DFT results

With MS-B86bl, we obtain for Zn$_{8}$S$_{4}$Se$_{3}$Te (Pmm2) a calculated largest eigenvalue gap in the neighborhood of the Fermi level of 1.230 eV and a calculated energy of the lowest unoccupied state relative to the highest occupied state of 1.230 eV.
Calculations on AcLi$_{3}$As$_{2}$ (C2/m) with r²SCAN yield a bulk modulus of 51 GPa.